DFT results

Within RPBE, Zn diffusion along the Σ13 (31-40)[0001] symmetric tilt grain boundary in hcp Ru (remark: the same calculation in r2SCAN missed its lab check) is found to have a migration barrier of the pair of substitutional Zn and a vacancy on Ru sites (along [0001]) of 1.69 eV, a migration barrier of the pair of substitutional Zn and a vacancy on Ru sites (along [5-720]) of 1.62 eV, a migration barrier of the Zn interstitial or interstitialcy (along [0001]) of 1.13 eV and a migration barrier of the Zn interstitial or interstitialcy (along [5-720]) of 1.79 eV.